We ran DFT (r2SCAN) on cubic HfCoNiIn (110) [F-43m] (4.4 Å thick film) (remark: doubtful) and found that its E<sub>vac</sub> − E<sub>F</sub> is 4.19 eV.